1. KPbSnCl5 (C2/c): r2SCAN+rVV10 nearest neighbours (Sn–Cl) 2.58 Å, nearest neighbours (Pb–Cl) 2.85 Å, nearest neighbours (K–Cl) 3.08 Å
2. ScPt3Si2 (C2/m): DFT-r2SCAN resistivity times mean free path along worst axis 43.3 ×10⁻¹⁶ Ω m²